amorphous InGaZnO_x (In/Ga/Zn molar ratio 5/1/6), In atom (bonded to 5 O; 3.10 Å from the defect) at interstitial H (charge -1; as a hydroxyl; nearest metals In at 2.6 Å, Zn at 2.6 Å, In at 2.7 Å, Zn at 2.7 Å and In at 2.8 Å); DFT (r2SCAN) (remark: such values missed their lab check, which had only other elements; a learned potential made the glass; the structure isn't a minimum in HSE06; it may ionize in a larger cell; metals trap two of the electrons, and in HSE06 such forms are almost never as stable as charge +1); indium-115 quadrupolar coupling C_Q: 175 MHz; asymmetry parameter of the nuclear quadrupole interaction: 0.14
indium gallium zinc oxide (P2/m), Si–Zn defect pair (SiGa–ZnGa), Ga and Zn ordered in rows, charge +1, spin 1/2, about C1 symmetry, nucleus: O with 1 Zn at 1.97 Å and 3 In at 2.16 to 2.18 Å, 2.88 Å from the atom with the most spin; r²SCAN on HSE06 geometries (remark: in a test radical the isotropic part was over 25% off the all-electron value); isotropic hyperfine interaction with the oxygen-17 nucleus: -8.88 MHz; ¹⁷O axial hyperfine parameter b with A∥ = a + 2b: -10.6 MHz
amorphous Si46N32C26H28 (SiCN:H, [H] = 21 at.%), reaction Si-H + NH3 → Si-NH2 + H2 of one molecule with one Si-H bond, for cleavage of one typical Si–H bond of length 1.49 Å, Si center bound to 1 H, 1 N and 2 C, departing H bound to 1 Si; rev-vdW-DF2 on r²SCAN+rVV10 geometries (remark: barely checked against measurements; the glass is a bond-switching model; this glass's gap and easiest reactions may be those of defects; probably about 0.2 eV too low, to judge by coupled cluster on molecules; the highest of 2 saddles; a higher saddle may lie on the way); ΔE‡ (relative to the separated gas molecule and glass): 1.73 eV
gaseous PH(CF3), name: hydrido(trifluoromethyl)phosphorus; ωB97X-D3(BJ); Hirshfeld charge on P: 0.11 e; Hirshfeld charge on H: 0.01 e; CF3 Hirshfeld charge: -0.12 e; Hirshfeld spin density on P: 0.89; Hirshfeld spin density on H: 0.03; Hirshfeld α − β electron population of the CF₃ ligand: 0.08
germanium (Fd-3m), under (111)[1-10] shear, all other stress components relaxed; DFT (PBEsol) (remark: the same calculation in r2SCAN missed its lab check); theoretical shear strength at the first true-stress peak: 5.52 GPa
otherwise H-covered Si(001)-2×1, band of the scissor of GeH2 bonded to two Si (one mode per cell) at the reacting site before the step Cl* + H* → HCl(g) (with both atoms from the first of two neighbouring top atoms that aren't dimerised (SiH-Cl and GeH-H); each site atom also has an outer H), 2.4 nm² cell; DFT (PBEsol); ν̃_harm: 796 cm⁻¹
aluminium arsenide (F-43m), substitutional As on the Al sublattice at an anti-phase boundary on (110), translated along the interface relative to the ideal geometry, total charge 0; DFT (r2SCAN) (remark: not checked against measurements; the reference site may not be converged); segregation energy at the site closest to the fault plane (negative = bound): -0.846 eV
nitrogen vacancy in an O-rich TaN(001)/a-Al2O3/TaN(001) stack (4.8 additional O per nm²), electrode termination layer at interface 1, number of Ta neighbours = 5, sheet density 8.0×10¹³/cm²; DFT (r2SCAN) (remark: one site in one model; includes a wider rearrangement of the stack; not checked against measurements); defect formation energy for electrons exchanged with the electrode Fermi level, with respect to N2 molecules: 2.23 eV
sapphire (aluminium oxide), vacancy–H defect pair (Vac(Al)–H(i)), charge -1, spin 1/2, about C1 symmetry, nucleus: Al with 6 O at 1.75 to 2.08 Å, 1.94 Å from the atom with the most spin; hybrid DFT (HSE06) (remark: the isotropic part lacks core polarization); ²⁷Al isotropic hyperfine coupling constant: -15.1 MHz; axial part b of the aluminum-27 hyperfine interaction (A∥ = A_iso + 2b): 1.20 MHz
gaseous NiCl2(NH3), name: amminedichloronickel; ωB97M-V without VV10//ωB97X-D3(BJ); dipole moment: 5.25 D
clean NiSi(010) (Pnma setting, b the shortest axis), Al atom (in C4H10Al; bonded to 2 C, and to 2 Ni of the surface) of reacted AlEt3 (split into C4H10Al (on Ni) and C2H5 (on Si)), adsorbed at an areal density of 0.89/nm²; r²SCAN on r²SCAN+rVV10 geometries (remark: the thin slab distorts; the surface is metastable, as it has a lower form; other products may be lower); atoms-in-molecules (AIM) charge on Al in the ground state: 2.00 e; final-state Bader charge of Al, including the core-hole charge: 1.18 e; adsorbate's uptake of Bader electrons in response to core ionisation (overstates the charge transfer): 1.52
iPrOH adsorbed on α-cristobalite SiO2(101) with 4.9 single silanols per nm², adsorbed without dissociation, 0.61/nm²; HSE06-D3//r²SCAN+rVV10 (remark: the same calculation in r2SCAN+rVV10 missed its lab check); adsorption energy (negative if bound): -0.92 eV
N dopant at the O site of amorphous In-Zn-O with cation ratio In:Zn = 1:5, 4-fold O site, pre-defect Zn–O distances 1.96/1.99/2.01/2.09 Å; hybrid DFT (HSE06) (remark: a learned potential made the glass; not checked against measurements, and a related check on crystals missed; the RPA puts such levels lower in energy; one site in one model); Ec − ε(−/+): 0.54 eV
OH adsorbed on bare monoclinic ZrO2(-111), coverage 0.75 per nm², intact; ωB97M-V//r²SCAN+rVV10 (remark: not checked against measurements); adsorption energy (negative if bound): -1.81 eV
La-doped polar orthorhombic Hf0.5Zr0.5O2 (Pca2₁) with La on 6.25% of cation sites and charge-compensating vacancies on 1.56% of O sites, (001) film with εxx = εyy = 0% in the film plane, one Hf15Zr15La2O63 SQS supercell, homogeneous reversal, former spacer layers carrying the polarization afterwards and former polar layers acting as spacers; DFT (PBEsol) (remark: not checked against measurements); energy of the switched state relative to the initial state, with the dopant sites unchanged: 26.0 meV per formula unit; c-axis spontaneous polarization, half the polarization change on switching: 42.3 μC cm⁻²
bare Ru(0001) surface, 1,2,4-triazole adsorbed, at a gas pressure of 10 Pa, in a 1.01 nm² simulation cell; transition-state theory on r²SCAN+rVV10; log10 of the fractional coverage of physisorbed or chemisorbed intact molecules in equilibrium with the gas at 250 °C, not counting reactions: 0.0